Simulation summary

According to DFT (r2SCAN), NiTe2 [Pnnm] has a resistivity × mean free path (ρλ) of 14.7 10⁻¹⁶ Ω m², a ρλ figure of merit along the optimum axis of 12.9 10⁻¹⁶ Ω m², a resistivity scaling figure of merit ρ_0 × λ (worst axis) of 17.4 10⁻¹⁶ Ω m² and a current spin polarisation (positive for majority spin) of 0.00 %.
At the DFT (r2SCAN) level, Ti₆Au₃N₄ [R3m, rhombohedral] shows a resistivity × mean free path (ρλ) of 28.8 10⁻¹⁶ Ω m², a ρλ figure of merit along the optimum axis of 20.4 10⁻¹⁶ Ω m², a resistivity scaling figure of merit ρ_0 × λ (worst axis) of 163.4 10⁻¹⁶ Ω m² and a current spin polarisation (positive for majority spin) of 0.00 %.
According to DFT (r2SCAN), La₃Ge₅ [P6̄2m, hexagonal] has a resistivity × mean free path (ρλ) of 28.0 10⁻¹⁶ Ω m², a ρλ figure of merit along the optimum axis of 20.4 10⁻¹⁶ Ω m², a resistivity scaling figure of merit ρ_0 × λ (worst axis) of 34.5 10⁻¹⁶ Ω m² and a current spin polarisation (positive for majority spin) of 0.00 %.
At the DFT (r2SCAN) level, Na4B3C21 [Amm2] shows a resistivity × mean free path (ρλ) of 40.6 10⁻¹⁶ Ω m², a ρλ figure of merit along the optimum axis of 26.9 10⁻¹⁶ Ω m² and a current spin polarisation (positive for majority spin) of 0.00 %.
According to DFT (r2SCAN), Mo₇Hf [C2/m, monoclinic] has a resistivity × mean free path (ρλ) of 10.2 10⁻¹⁶ Ω m², a ρλ figure of merit along the optimum axis of 9.2 10⁻¹⁶ Ω m², a resistivity scaling figure of merit ρ_0 × λ (worst axis) of 11.8 10⁻¹⁶ Ω m² and a current spin polarisation (positive for majority spin) of 0.00 %.
At the DFT (r2SCAN) level, ScTi5N3 [Pmn21] shows a resistivity × mean free path (ρλ) of 19.4 10⁻¹⁶ Ω m², a ρλ figure of merit along the optimum axis of 14.5 10⁻¹⁶ Ω m², a resistivity scaling figure of merit ρ_0 × λ (worst axis) of 24.5 10⁻¹⁶ Ω m² and a current spin polarisation (positive for majority spin) of 0.00 %.
At the DFT (r2SCAN) level, Hf₃GeSi₅ [Cmcm, orthorhombic] shows a resistivity × mean free path (ρλ) of 25.8 10⁻¹⁶ Ω m², a ρλ figure of merit along the optimum axis of 19.2 10⁻¹⁶ Ω m², a resistivity scaling figure of merit ρ_0 × λ (worst axis) of 42.6 10⁻¹⁶ Ω m² and a current spin polarisation (positive for majority spin) of 0.00 %.